ZnIn2O2F4 (P42/mnm) by r²SCAN+rVV10 -> ΔEf -2.35 eV atom⁻¹
Ta8Bi2O7 (I4/mmm) by r²SCAN -> ΔEf -1.70 eV atom⁻¹
Ga2ZnIr2RuGe2 (Pnn2) by r²SCAN -> ΔEf -0.37 eV atom⁻¹
Tc4K3O12 (P23) by r²SCAN+rVV10 -> ΔEf -1.75 eV atom⁻¹
Ca3C6P2 (P-3m1) by r²SCAN -> ΔEf -0.54 eV atom⁻¹
Zn2AuCs (R3m) by r²SCAN -> ΔEf -0.23 eV atom⁻¹
CuSrO3 (Pm-3m) by r²SCAN -> ΔEf -1.53 eV atom⁻¹
FeMn2NaO6 (C2/m) by r²SCAN+U -> ΔEf -1.86 eV atom⁻¹
ThMgSe3 (Cmcm) by r²SCAN -> ΔEf -1.81 eV atom⁻¹
BiTlSe2 (R-3m) by r²SCAN+rVV10 -> ΔEf -0.49 eV atom⁻¹
CrMn2O6 (P4_2/mnm) by r²SCAN+U -> ΔEf -1.90 eV atom⁻¹
Be3MgTe4 (P-4m2) by r²SCAN+rVV10 -> ΔEf -0.56 eV atom⁻¹